First-principles data

formula  symmetry  system  method  remark  result
niobium molybdenum germanide Nb₂MoGe₆  C222  (001) surface plane, t_film = 20.1 Å  PBEsol  -  calculated energy gap 0.00 eV
Ag₂H₂F₅  Immm  (100) surface plane, t_film = 5.3 Å  HSE06  -  electron work function 7.45 eV
PdIn intermetallic  C2/m  -  r2SCAN  -  DOS within ~0.2 eV of EF 0.348 states/eV per atom
LiH₂SeI  Pmma  As dopant on a Se site, 1 out of 8  PBEsol  doubtful: the result may have an error that comes from the set-up or the analysis  maximum spin magnetic moment on a single atom 0.101 μ_B